Calculated properties

Al1 As2 In3 Sb2 [Cmm2, #35] by r2SCAN (remark: without LO-TO splitting) → top zone-centre optical mode 307 cm^-1
Bi4 Sc7 Zr1 [I-42m, #121], using the ZrSc7Sb4 cell parameters by SOGGA → N(E) within ~0.4 eV of E_F 0.843 states/eV per atom
Ti4ZnPt [Cmmm] by HSE06 → N(E) within ~0.4 eV of E_F 0.581 states/eV per atom, max. Γ phonon freq. (computed cell) 318.7 cm^-1, formation energy referenced to the I4/mmm phases of Ti2Pt and Ti2Zn -0.771 meV per atom
Ag2 Na1 Rb1 Se2 [P-3m1, #164] by PET-MAD-S 1.6 (machine-learned potential) (remark: without LO-TO splitting) → top zone-centre optical mode 167 cm^-1
AlNbO4 [F-43m] by r2SCAN → calculated density 2.158 g cm⁻³, mean NN distance 1.761 angstrom, a-axis lattice constant 8.271 angstrom, shortest distance between aluminum and a neighbouring atom 1.746 angstrom
Rb1 Se2 Y1 [R-3m, #166] by SevenNet-l3i5 (machine-learned potential) → ΔH_f -1.76 eV/atom
Ga5 P4 Sb1 [Imm2, #44] by LDA → calculated band-gap energy 0.63 eV
Ba2 F2 O1 Se2 V2 [I4/mmm, #139], +1.5% axial strain in the [100] direction by AM05 (remark: not the ground state) → calculated band-gap energy 0.00 eV